Computed values

Q: What does ωB97M-V//r2SCAN+rVV10 give for HNMe2 adsorbed on amorphous SiO2 with 4.1 F per nm² (intact molecule, surface coverage 0.69 nm^-2) (remark: not checked against measurements; one small patch, and a learned potential made the glass; the surface is metastable, as it has a lower form)?
A: The adsorption energy (negative if bound) is -0.78 eV.

Task: estimate the RPBE-D3//r2SCAN+rVV10 result for SiF$_{4}$ on clean Si(100)-p(2×2) with buckled dimers (intact molecule, surface coverage 0.85 nm^-2) (remark: the same calculation in r2SCAN+rVV10 missed its lab check; at best metastable, as a reacted form is lower in r2SCAN+rVV10).
Answer: adsorption energy (negative if bound) -0.25 eV

Task: estimate the RPA@PBEsol//r2SCAN+rVV10 result for EtSH adsorbed on bare α-Al2O3(0001) (intact molecule, surface coverage 0.73 nm^-2).
Answer: adsorption energy (negative if bound) -1.19 eV

Q: What does rev-vdW-DF2//r2SCAN+rVV10 give for C$_{2}$H$_{6}$(ads) on β-Si$_{3}$N$_{4}$(0001), surface termination 6.0 OH/nm² + 6.0 NH/nm² (intact molecule, surface coverage 0.67 nm^-2) (remark: not checked against measurements; the surface is metastable, as it has a lower form)?
A: The adsorption energy (negative if bound) is -0.21 eV.

Q: What does r2SCAN+rVV10 give for TaCl5 adsorbed on fluorinated monoclinic HfO2(-111), with 18.3 F per nm² (coverage 0.76 per nm², intact) (remark: not checked against measurements; partly dissociated, with a bond stretched by over 18%; the surface is metastable, as it has a lower form; a bond of the surface opens)?
A: The adsorption energy (negative if bound) is -1.20 eV.

Q: What does RPBE//rev-vdW-DF2 give for H$_{2}$ adsorbed on Mo(110) with a precoverage of 1.7 (CH$_{3}$)$_{3}$CN nm⁻² (in-plane cell area 1.75 nm²) (remark: the same calculation in rev-vdW-DF2 missed its lab check on clean surfaces)?
A: The adsorption energy E$_{ads}$ (negative = bound) is -0.18 eV.

Q: What does r2SCAN+rVV10//rev-vdW-DF2 give for Ru(CO)$_{4}$ adsorbed on the Ru(0001) surface precovered with 3.9 × 10^14 H atoms/cm² (in-plane cell area 1.02 nm²) (remark: the same calculation in rev-vdW-DF2 missed its lab check on clean surfaces; a ligand is bound by another atom than usual; an adsorbed state may be short-lived; the search may have missed a lower arrangement of the layer)?
A: The adsorption energy E$_{ads}$ (negative = bound) is -4.73 eV.